Computed values

Task: estimate the r2SCAN result for La2CuTiO6 (space group P2_1/c).
Answer: formation energy -3.07 eV atom⁻¹

Q: What does rev-vdW-DF2 give for OsN2Br2 (space group Immm)?
A: The formation energy is -0.11 eV atom⁻¹.

Q: What does r2SCAN give for Sc2Pt (space group I4/mcm)?
A: The formation energy is -0.94 eV atom⁻¹.

Q: What does r2SCAN give for Y12Mg3Pd2 (space group I4/mmm)?
A: The formation energy is -0.22 eV atom⁻¹.

Q: What does r2SCAN give for Cs2NaAgCl6 (space group Fm-3m)?
A: The formation energy is -1.52 eV atom⁻¹.

Task: estimate the r2SCAN result for ScTiN2 (space group R-3m).
Answer: formation energy -2.06 eV atom⁻¹

Task: estimate the r2SCAN result for Rb2HfOF4 (space group P4/mmm).
Answer: formation energy -3.50 eV atom⁻¹

Task: estimate the r2SCAN result for Heusler Ni2ZrIn (space group Fm-3m).
Answer: formation energy -0.44 eV atom⁻¹